Simulation summary

Calculations on ordered Ti₃In₀.₅Al₀.₅C [P4/mmm, no. 123] with GGA-PBE yield a volume of 14.9 Å^3/atom.